Calculated properties

formula & space group & case & method & remark & surface energy γ [J m-2] \\
\hline
La3AgSnS7 & P63 & (10-11) surface & r2SCAN+rVV10 & may be polar & 0.8 \\